{"formula": "ordered FrBr0.375Cl0.625", "sg": "R-3m, rhombohedral", "xc": "r²SCAN+rVV10", "number of 4p electrons per bromine atom in filled states": 5.8, "barycentre of the filled part of the Br 4p band referenced to the valence band edge Ev [eV]": -0.18, "number of 3p electrons per chlorine atom in filled states": 5.8, "barycentre of the filled part of the Cl 3p band referenced to the valence band edge Ev [eV]": -0.56}
{"formula": "Sc2NiIn2Sn4", "sg": "Cmmm, orthorhombic", "xc": "r2SCAN", "number of 3d electrons per scandium atom in filled states": 1.9, "normalized first moment of the occupied Sc 3d projected density of states about EF [eV]": -1.56, "number of 3d electrons per nickel atom in filled states": 8.9, "normalized first moment of the occupied Ni 3d projected density of states about EF [eV]": -1.90, "number of 5s electrons per indium atom in filled states": 1.2, "normalized first moment of the occupied In 5s projected density of states about EF [eV]": -5.68}
{"formula": "Ca2B8O13(OH)2", "sg": "P-1", "xc": "r2SCAN", "number of 1s electrons per hydrogen atom in filled states": 0.3, "barycentre of the filled part of the H 1s band referenced to the valence band edge Ev [eV]": -5.98, "number of 2p electrons per boron atom in filled states": 1.1, "barycentre of the filled part of the B 2p band referenced to the valence band edge Ev [eV]": -5.23, "number of 2p electrons per oxygen atom in filled states": 5.0, "barycentre of the filled part of the O 2p band referenced to the valence band edge Ev [eV]": -3.08}
{"formula": "Sr4AgGa", "sg": "C2/c, monoclinic", "xc": "r2SCAN", "number of 4d electrons per silver atom in filled states": 9.9, "normalized first moment of the occupied Ag 4d projected density of states about EF [eV]": -5.04, "number of 4s electrons per gallium atom in filled states": 1.7, "normalized first moment of the occupied Ga 4s projected density of states about EF [eV]": -5.65, "number of 4p electrons per gallium atom in filled states": 3.6, "normalized first moment of the occupied Ga 4p projected density of states about EF [eV]": -0.91}
{"formula": "NiSb2O4", "sg": "P42/mbc, tetragonal", "xc": "r²SCAN+U", "number of 2p electrons per oxygen atom in filled states": 5.1, "barycentre of the filled part of the O 2p band referenced to the valence band edge Ev [eV]": -3.36}
{"formula": "C18H20Br2N4O6", "sg": "P-1, triclinic", "xc": "r²SCAN+rVV10", "number of 2p electrons per carbon atom in filled states": 2.6, "barycentre of the filled part of the C 2p band referenced to the valence band edge Ev [eV]": -5.11, "number of 1s electrons per hydrogen atom in filled states": 0.6, "barycentre of the filled part of the H 1s band referenced to the valence band edge Ev [eV]": -5.59, "number of 2p electrons per oxygen atom in filled states": 4.6, "barycentre of the filled part of the O 2p band referenced to the valence band edge Ev [eV]": -3.56}
{"formula": "Sr2Rh3AuSn4", "sg": "P-4m2", "xc": "r2SCAN", "number of 5p electrons per tin atom in filled states": 2.9, "normalized first moment of the occupied Sn 5p projected density of states about EF [eV]": -2.95}
{"formula": "VRuIrAl", "sg": "F-43m", "xc": "r2SCAN", "number of 3d electrons per vanadium atom in filled states": 3.7, "normalized first moment of the occupied V 3d projected density of states about EF [eV]": -2.83, "number of 4d electrons per ruthenium atom in filled states": 7.5, "normalized first moment of the occupied Ru 4d projected density of states about EF [eV]": -3.31, "number of 5d electrons per iridium atom in filled states": 8.0, "normalized first moment of the occupied Ir 5d projected density of states about EF [eV]": -4.17}